Computed values

With r2SCAN, we obtain for NASICON-type calcium zirconium phosphate a hole effective mass mh* in the (001) plane of 4.2 m_e and a c-axis hole effective mass of 48 m_e. Calculations on monoclinic CuO8P2Sn [P2_1/m] with r2SCAN yield a mh* (∥ a) of 13 m_e and an effective hole mass parallel to b of 15 m_e. With r2SCAN+U, we obtain for monoclinic Al2CrLi2O8Sb [Cm] an effective hole mass parallel to b of 2.0 m_e. Calculations on rhombohedral F6MgRe [R-3] with r2SCAN yield a hole effective mass mh* in the (001) plane of 16 m_e and a c-axis hole effective mass of 8.6 m_e. Calculations on Na3Pr(BO3)2 [P21/c] with r2SCAN yield an effective mass of holes at 9° to the a-axis of 2.5 m_e, an effective hole mass parallel to b of 29 m_e and a hole mass 9° off the ab-plane normal of 34 m_e. With r2SCAN+rVV10, we obtain for triclinic C17H16Cl2N2 [P-1] an effective mass of holes at an angle of 3° to [110] of 0.90 m_e, an effective mass of holes at an angle of 22° to [1−10] of 10 m_e and a hole mass 15° off the ab-plane normal of 39 m_e. Calculations on monoclinic Ac2O6Rb3Tl [C2/m] with r2SCAN yield an effective mass of holes at 2° to the a-axis of 2.4 m_e, an effective hole mass parallel to b of 2.4 m_e and a hole mass 2° off the ab-plane normal of 5.6 m_e. Calculations on KBiMn2Cl8 [P-1] with r2SCAN+U+rVV10 yield an effective mass of holes at an angle of 20° to [1−11] of 3.6 m_e, an effective mass of holes at an angle of 18° to [110] of 6.0 m_e and an effective mass of holes at an angle of 6° to [10−1] of 6.9 m_e. With r2SCAN, we obtain for TiP2O7 [P21/c] an effective hole mass parallel to b of 4.6 m_e, an effective mass of holes at 6° to the a-axis of 5.8 m_e and a hole mass 6° off the ab-plane normal of 10 m_e. With r2SCAN, we obtain for monoclinic LaVO2(IO3)4·H2O [P2_1] a hole effective mass at 11° from the normal to the bc plane of 12 m_e, a hole effective mass mh* at 11° from [001] of 16 m_e and an effective hole mass parallel to b of 22 m_e. Calculations on orthorhombic Hg2IRb [Cmcm] with r2SCAN+rVV10 yield a mh* (∥ a) of 0.26 m_e, a c-axis hole effective mass of 0.27 m_e and an effective hole mass parallel to b of 25 m_e. With r2SCAN+rVV10, we obtain for triclinic C13H9Cl2N5 [P-1] an effective mass of holes at an angle of 5° to [10−1] of 4.2 m_e, a mh* (10° from b) of 8.7 m_e and an effective mass of holes at an angle of 23° to [1−11] of 24 m_e. With r2SCAN+rVV10, we obtain for rhombohedral GaPo2Y [R-3m] a hole effective mass mh* in the (001) plane of 0.14 m_e and a c-axis hole effective mass of 0.18 m_e. Calculations on monoclinic BCsS4Zr [P2_1/m] with r2SCAN yield an effective hole mass parallel to b of 0.37 m_e and a mh* (∥ a) of 2.9 m_e. Calculations on Na2FeCl4 [Pbam] with r2SCAN+U yield a c-axis hole effective mass of 6.9 m_e and a mh* (∥ a) of 46 m_e. Calculations on monoclinic Ac2AgCsF8 [P2/m] with r2SCAN yield an effective hole mass parallel to b of 12 m_e and a mh* (∥ a) of 32 m_e.